We ran r2SCAN meta-GGA on Zr3Si21N32 [P-6, #174] and found that its calculated band gap is 1.93 eV.
We ran HSE06 hybrid DFT on Na3Li12MgV15SiO48 [P1] and found that its calculated band gap is 4.19 eV.
When ScB2 [I41/amd] is calculated with r2SCAN meta-GGA, the calculated band gap is 0.00 eV. In the lab, ScB2 (P6/mmm) shows a band gap of 0 eV (a metal, no gap).
When PtMoO4 [I-4, #82] is calculated with r²SCAN+U, the calculated band gap is 1.68 eV.
When BaPt4P6 [R-3, #148] is calculated with HSE06 hybrid DFT, the calculated band gap is 1.33 eV.
We ran DFT-LDA on BaAg2Au3 [P6/mmm] and found that its calculated band gap is 0.00 eV.
We ran HSE06 hybrid DFT on SrPt3O6 [C2/m] and found that its calculated band gap is 1.72 eV.
We ran HSE06 with spin-orbit coupling on BaNb2O4 [Cmm2] and found that its calculated band gap is 1.35 eV.
When Rb2CuTaTe2Se2 [Fdd2, #43] is calculated with HSE06 hybrid DFT, the calculated band gap is 2.07 eV.
When pyrite-type CdSe2 [Pa-3, #205] is calculated with G0W0 with spin-orbit coupling, the calculated band gap is 1.61 eV.
When LiGe3P3 [I4/m, #87] is calculated with HSE06 hybrid DFT, the calculated band gap is 1.90 eV.
We ran r²SCAN0 on ordered Ba0.25Ca5.75ZrO8 [Cmmm, #65] and found that its calculated band gap is 6.59 eV.
When LaV3O9 [P6_3/m, #176] is calculated with r2SCAN meta-GGA, the calculated band gap is 3.09 eV.
We ran r²SCAN+rVV10 on CdSc2SeS3 [R-3m] and found that its calculated band gap is 1.13 eV.
When W3SeF16 [P-1, #2] is calculated with r²SCAN+rVV10, the calculated band gap is 1.22 eV.
When Tl2TeO3 [Pban, #50] is calculated with HSE06 hybrid DFT, the calculated band gap is 2.91 eV.
We ran HSE06 hybrid DFT on CsGdF4 [Pmma, #51] and found that its calculated band gap is 7.97 eV.
When LiCa2Cl5 [P-1, #2] is calculated with r²SCAN+rVV10, the calculated band gap is 5.80 eV.
We ran HSE06 hybrid DFT on Bi4PdO5(SO4)2 [P-4, #81] and found that its calculated band gap is 2.23 eV.
When NiSnF8 [C2/m] is calculated with HSE06 hybrid DFT, the calculated band gap is 2.47 eV.
We ran HSE06 hybrid DFT on CuTaSe2 [Pnnm, #58] and found that its calculated band gap is 0.26 eV.
We ran HSE06 hybrid DFT on Y3BiO3 [C2/m, #12] and found that its calculated band gap is 0.72 eV.
We ran HSE06 with spin-orbit coupling on Zn2AuAlTe4 [I-42m, #121] and found that its calculated band gap is 1.42 eV.
We ran HSE06 hybrid DFT on Ca2PtTiSi2O10 [Pc] and found that its calculated band gap is 2.47 eV.